Simulation summary

According to PBE0-D3(BJ)//ωB97X-D3(BJ), the gas-phase ion-pair formation e⁻ + ZrPh(OMe)3 → ZrPh(OMe)2⁺ (rearranged) + OCH3⁻ + e⁻ (remark: not checked against measurements) has a thermochemical onset at 0 K of 9.07 eV.